First-principles data

* tetragonal Ti₄PdAu in P4/mmm: DFT (r2SCAN) DOS(EF) 0.61 per eV per atom
* ZnH4C4O4 in C2: DFT (r2SCAN) single-crystal elastic constant C44 12.6 GPa, single-crystal elastic constant C55 20.6 GPa, single-crystal elastic constant C66 21.8 GPa, single-crystal elastic constant C15 22.4 GPa, single-crystal elastic constant C25 2.9 GPa, single-crystal elastic constant C35 16.0 GPa
* orthorhombic Ni₃ZnB in Pmma: DFT (r2SCAN) DOS(EF) 0.40 per eV per atom
* ZrGe2 in Fddd: DFT (r2SCAN) shear modulus G 88.0 GPa, elastic modulus 212 GPa, Poisson's ratio ν 0.20, crystallographic density Dx 7.24 g/cm^3, K 116 GPa, A^U 0.28
* triclinic BaAg₂GeTeSe₃ in P1: r²SCAN+rVV10 avg. Bader vol. (Ag) 22.6 Å³, avg. Bader vol. (Ba) 27.6 Å³, avg. Bader vol. (Ge) 16.0 Å³, avg. Bader vol. (Te) 37.7 Å³, avg. Bader vol. (Se) 31.6 Å³
* monoclinic MnPaO₅ in C2/c: DFT (r2SCAN) oxygen 2p occupation number per atom 4.6, normalized first moment of the occupied O 2p projected density of states about EF -2.41 eV
* triclinic RbPTeO₅ in P1̄: DFT (r2SCAN) principal component of the electric field gradient at the tellurium site -60.4 ×10²¹ V/m², quadrupole asymmetry parameter for tellurium 0.23
* Sc3NiZn in Cmcm: DFT (r2SCAN) single-crystal elastic constant C44 48.5 GPa, single-crystal elastic constant C55 38.9 GPa, single-crystal elastic constant C66 45.9 GPa
* trigonal KTl₃Mo₂O₈ in P3̄m1: hybrid DFT (HSE06) computed direct gap Eg^dir 4.59 eV, computed Eg (with SOC) 4.13 eV, computed lowest direct bandgap including spin-orbit interaction 4.38 eV
* trigonal CsFeIrO₆ in P312: r²SCAN+U Fe 3d PDOS at EF (states/eV/Fe atom) 0.30, Ir 5d PDOS at EF (states/eV/Ir atom) 0.25, O 2p PDOS at EF (states/eV/O atom) 0.25
* cubic EuAcPd₄ in F4̄3m: DFT (r2SCAN) DOS(EF) 0.65 per eV per atom
* tetragonal ZrTi₂Co in P4/mmm: DFT (r2SCAN) enthalpy of formation -0.14 eV atom⁻¹
* YbRu2Si2 in I4/mmm: DFT (r2SCAN) avg. Bader vol. (Yb) 15.1 Å³, avg. Bader vol. (Ru) 19.7 Å³, avg. Bader vol. (Si) 14.1 Å³
* triclinic Tl₂RuCl₂F₄ in P1̄: DFT (r2SCAN) electron DOS mass mde 13 m_0, conduction band effective density of states Nc at 300 K 1.2e+21 cm⁻³, energy offset of the next same-spin conduction band 0.00 eV, hole mass 14 m_0, mdh* 8.4 m_0, effective density of states in the valence band at 300 K 6.1e+20 cm⁻³
* monoclinic Li₂NiSiO₄ in Pc: r²SCAN+U total magnetic moment per atom 0.00 μB/atom
* CaIr2AlSi in P4/nmm: DFT (r2SCAN) single-crystal elastic constant C11 240 GPa, single-crystal elastic constant C12 102 GPa, single-crystal elastic constant C13 120 GPa, single-crystal elastic constant C33 229 GPa, single-crystal elastic constant C44 55.3 GPa, single-crystal elastic constant C66 89.1 GPa